Calculated properties

Q: What does optB88-vdW//rev-vdW-DF2 give for HCOOH(ad) → CHOH(ad) + O(ad) on Cp/Ru(0001) (Cp precoverage 1.3 × 10¹⁴ cm⁻²) (slab area 1.59 × 10⁻¹⁴ cm² per cell) (remark: the same calculation in rev-vdW-DF2 missed its lab check on clean surfaces' barriers; any barrier to entering the layer is left out)?
A: The energy of the activated complex relative to the reactant in the gas phase is -0.05 eV.